Task: estimate the TASK on r2SCAN geometries result for P42/mnm SnO2 with [As_Sn] = 1.7×10²¹ cm⁻³ (6.25% of Sn sites) (periodic dopants in the neutral charge state, lattice vectors of the r2SCAN-relaxed undoped host, spin-orbit effects omitted) (remark: not checked against measurements; the Fermi level is uncertain).
Answer: Fermi level above the conduction band edge 1.249 eV

Q: What does ωB97X-D3(BJ) give for gaseous SeF6⁻ (doublet, anion of: selenium hexafluoride)?
A: The Hirshfeld charge on the Se atom is 0.60 e, the Hirshfeld charge on each F atom is -0.27 e, the Hirshfeld spin population on the Se atom is 0.20 and the Hirshfeld spin population on each F atom is 0.13.

Q: What does HSE06 ΔSCF on r2SCAN+rVV10 geometries give for a C atom (bonded to 3 H and C) of intact adsorbed EtOH on bare monoclinic ZrO2(-111) (coverage 0.75 per nm²) (remark: not checked against measurements)?
A: The core-level C 1s binding-energy shift (relative to C bonded to 3 H and C in gaseous EtOH) is -0.33 eV.

Q: What does PBEsol on r2SCAN geometries give for an extra Ru atom in amorphous LaAlO3 (charge +2, mean over cells) (remark: not checked against measurements; a learned potential made the glass; a lower path may be missing)?
A: The barrier to migrate 10 Å from its lowest site is 3.00 eV.

Task: estimate the PBEsol result for wurtzite GaN with Zn on 2.08% of the cation sites and O on 2.08% of the anion sites (0 GPa, Ga47ZnN47O quasirandom supercell, single configuration) (remark: not checked against measurements).
Answer: electromechanical coupling kt² 1.5 %

Task: estimate the r2SCAN ΔSCF on r2SCAN+rVV10 geometries result for a Cl atom (bonded to Sn; accepting an H bond from O; one of 4 alike) of intact adsorbed SnCl4 on hydroxylated α-Al2O3(0001) slab carrying 15.3 bridging OH groups per square nanometer of surface (θ = 0.73 nm⁻²) (remark: not checked against measurements; a bond of the surface opens).
Answer: core-level Cl 2p3/2 binding-energy shift (relative to Cl bonded to Sn in gaseous SnCl4) -2.84 eV, initial-state part of the Cl 2p3/2 shift (relative to Cl bonded to Sn in gaseous SnCl4) -1.84 eV and final-state (screening) part of the Cl 2p3/2 shift (relative to Cl bonded to Sn in gaseous SnCl4) -1.00 eV

Task: estimate the RPBE at r2SCAN's lattice result for a H interstitial (H(i)) in GaAs (gallium(III) arsenide) (trigonal C_3v center, charge q = +1).
Answer: bond length H-As (at the defect, 64-site cell, one k-point) 1.550 Å

Q: What does ωB97M-V//r2SCAN+rVV10 give for the reaction CH3* + H* → CH4(g) (recombinative desorption) at two bonded surface atoms (Ga-CH3 and N-H) on otherwise clean GaN(10-10) surface (1.32 nm² simulation cell) (remark: not checked against measurements)?
A: The reaction energy (to the separated products) is 1.75 eV, the reaction energy (to the adsorbed products, before desorption) is 1.47 eV and the desorption energy of the gaseous product is 0.28 eV.